First-principles data

Q: What does r2SCAN+rVV10 give for CF4 on free-standing graphene (0.77 intact molecules per nm²)?
A: The shortest non-bonded adsorbate F to surface C distance is 3.28 Å and the largest adsorption-induced change in C-F bond length is 0.000 Å.